Computed values

formula  case  functional  remark  gallium-71 quadrupolar coupling C_Q [MHz]
amorphous InGaZnO4  Ga atom (bonded to 4 O; 2.57 Å from the defect) at an O vacancy (charge +2; the missing O was bonded to 2 In and 1 Ga; nearest metals Ga at 2.1 Å, In at 2.5 Å, In at 2.5 Å, Ga at 2.6 Å and Ga at 3.3 Å)  HSE06 on r2SCAN geometries  such values missed their lab check; a learned potential made the glass  13.4
a-Ga2O3  Ga atom (bonded to 4 O at 1.81 to 1.85 Å), undefected host, quenched structure no. 2  LAK on r2SCAN geometries  such values missed their lab check; a learned potential made the glass  17.8